Calculated properties

## a free-standing (101) film of 8 cation layers cut from polar orthorhombic (Pca21) HfO2, polar axis c, with 3 H2O taken up on each face per 36 Å² cell
one-shot HSE06 on r²SCAN+rVV10 orbitals and geometries results
remark: not checked against measurements; includes the effect of the field from its faces' net charge; it may have no barrier to the lower form; only metastable
excess energy per surface area (mean of both faces, relative to the crystal and free H2O at 0 K): 0.234 J/m²
energy relative to the bulk monoclinic (P21/c) phase and free H2O at 0 K: 138.3 meV per cation

## isolated slab with 6 metal-atom layers built from bulk ferroelectric Pca21 Hf₀.₅Zr₀.₅O₂ in the (001) orientation, polar axis c, Hf and Zr in alternate planes, with 1 × (3 O replaced by 2 N) on each face per 26 Å² cell, faces named by its polarization as cut
r²SCAN+rVV10 results
remark: not checked against measurements; the film left that phase as it relaxed, and what it became depends on the search
excess energy per surface area (mean of both faces, relative to the crystal and free NH3 and H2O at 0 K): 5.363 J/m²
energy relative to the bulk monoclinic (P21/c) phase and free NH3 and H2O at 0 K: 1514.6 meV per cation
vacuum level at the polarization's positive face minus that at its negative face: 0.22 eV

## slab model of the tetragonal ZrO₂ (100) surface (P42/nmc, free-standing, 8 cation layers), bare slab, lateral cell dimensions optimized, areas based on the original cut, indices in the 3.6 × 3.6 × 5.2 Å basis
r²SCAN on r²SCAN+rVV10 geometries results
remark: not checked against measurements; the film left that phase as it relaxed, and what it became depends on the search
excess energy per surface area (mean of both faces, relative to the crystal): 0.924 J/m²
energy relative to the bulk monoclinic (P21/c) phase: 349.4 meV per cation
magnitude of the difference between its faces' vacuum levels: 0.00 eV